Computed values

r²SCAN gives LiSr2CuAs2 (space group P-6m2) a mean Bader basin volume V_Bader of Li of 3.7 Å^3, a mean Bader basin volume V_Bader of Sr of 19.6 Å^3, a mean Bader basin volume V_Bader of Cu of 18.6 Å^3 and a mean Bader basin volume V_Bader of As of 37.9 Å^3.
r²SCAN gives Ba2Ru3O8 (space group C2/m) a mean Bader basin volume V_Bader of Ba of 25.5 Å^3, a mean Bader basin volume V_Bader of Ru of 11.7 Å^3 and a mean Bader basin volume V_Bader of O of 13.5 Å^3.